When an ordered monolayer of the thiol C6H5F9S (R-SH → RS* + H*, R = 1H,1H,2H,2H-perfluorohexyl, H* on a surface anion) on bare monoclinic HfO2(001) (2.53 molecules per nm², 2 per cell) is calculated with r²SCAN+rVV10 on rev-vdW-DF2 geometries (remark: not checked against measurements; the surface may rebuild to a lower form), the reaction energy per molecule (from the uncoated surface and the gas, negative if favourable) is -2.43 eV.

We ran r²SCAN+rVV10 on Zn/O co-substituted B1-Al0.67Sc0.33N (Zn on 2.08% of cation sites, O on 2.08% of anion sites) (zero external stress, random alloy modelled by one Al31Sc16ZnN47O SQS) and found that its mean Bader charge of Al is 2.52 e, its mean Bader charge of Sc is 1.90 e, its mean Bader charge of Zn is 1.16 e, its mean Bader charge of N is -2.30 e and its mean Bader charge of O is -1.62 e.